crystal, system, functional, displacement of Cl along the outward surface normal after 10.49 fs [Å], displacement of Cl along the outward surface normal after 23.58 fs [Å], displacement of Cl along the outward surface normal after 40.05 fs [Å], displacement of Cl along the outward surface normal after 58.05 fs [Å], displacement of Cl along the outward surface normal after 82.05 fs [Å]
"chlorinated rutile TiO2(110), with 2.6 terminal Cl and 2.6 bridging Cl per nm²", "recoil ejection of Cl from the surface, kick along the outward normal to the Cl atom, which has 1 Cl-Ti bond to the surface and is outermost, 1.15 nm² cell at 0 K, one trajectory after a recoil of 4.646 eV", r2SCAN molecular dynamics, 0.51, 1.04, 1.56, 2.02, 2.51